Computed values

| crystal | symmetry | system | functional | remark | result |
|---|---|---|---|---|---|
| β-silicon nitride | P6₃/m | hafnium substitutional on silicon (Hf_{Si}), charge 0, atom: N with 2 Si at 1.69 Å and 1 Hf at 1.99 Å, 2.0 Å from the defect | PBEsol ΔSCF on r²SCAN geometries | such values missed their lab check | N 1s binding energy shift with respect to the corresponding site in the pristine bulk -0.81 eV; N 1s core-level shift with respect to the site-averaged pristine bulk value -0.71 eV |
| dried amorphous SiO2, with strained, exposed Si and 1.4 free OH per nm² | - | N atom (bonded to 2 C and Hf; one of 2 alike) of intact adsorbed Hf(NEtMe)4, coverage 0.69 per nm² | PBEsol ΔSCF on r²SCAN+rVV10 geometries | not checked against measurements; one small patch, and a learned potential made the glass; the surface is metastable, as it has a lower form; at best metastable, as a reacted form is lower | nitrogen 1s core-level shift (CLS) from the N site with 2 C and one Hf as nearest neighbours in an isolated Hf(NEtMe)4 molecule 0.26 eV |